1. delafossite CuAlO2 in R-3m, Pd substituting for Al, 1 in 13: DFT (r2SCAN) net spin moment of the cell 1 μB, largest spin moment on one atom 0.679 μB
2. tetragonal Sr5Cu2O8 in I4/mmm, neutral O-site vacancy, cell size N_atoms = 45: DFT (PBEsol) (remark: doubtful) net spin moment of the cell 0.445 μB, largest spin moment on one atom 0.226 μB
3. tetragonal GaAl2N3 in I-4m2, neutral N-site vacancy (next to 4 Al), cell size N_atoms = 54: HLE16 net spin moment of the cell 0.997 μB, largest spin moment on one atom 0.049 μB
4. vacancy-ordered double perovskite K2TiCl6 in Fm-3m, Ba substituting for K, 1 in 8: DFT (PBEsol) net spin moment of the cell 1 μB, largest spin moment on one atom 0.221 μB
5. Y6IrO12 in R-3, neutral O interstitial, 38-atom cell: r²SCAN+rVV10 net spin moment of the cell 6 μB, largest spin moment on one atom 1.385 μB
6. trigonal KCdSbCl6 in P312, neutral interstitial K, cell size N_atoms = 27: DFT (PBEsol) (remark: doubtful: two programs disagree under PBEsol) net spin moment of the cell 1 μB, largest spin moment on one atom 0.446 μB
7. red lead (Pb3O4), Cd-on-Pb substitution (6-fold site), 1 of 12 replaced: DFT (PBEsol) (remark: doubtful: the moment doesn't fit the electron count, so bands are partly filled on this k-mesh) net spin moment of the cell 0.740 μB, largest spin moment on one atom 0.074 μB
8. Bi2Sb2Se3Te3, neutral Sb-on-Te antisite (6-fold site) in a sheet, 20-atom cell: DFT (PBEsol) (remark: doubtful) net spin moment of the cell 0.326 μB, largest spin moment on one atom 0.054 μB
9. tetragonal CaWO4 in I4_1/a, Mn-on-Ca substitution, x_Mn = 12.5%: DFT (PBEsol) net spin moment of the cell 5 μB, largest spin moment on one atom 4.422 μB
10. cubic AlSb in F-43m, Ru-on-Al substitution, 1 of 16 replaced: DFT (PBEsol) net spin moment of the cell 1 μB, largest spin moment on one atom 0.452 μB
11. ScAuOSe in P21, neutral Se-on-Au antisite (2-fold site), 32-atom cell: hybrid DFT (HSE06) (remark: doubtful) net spin moment of the cell 0.000 μB, largest spin moment on one atom 0.000 μB
12. AlVO4 in C2/m, Sn substituting for V, 1 in 6: DFT (PBEsol) net spin moment of the cell 1.001 μB, largest spin moment on one atom 0.429 μB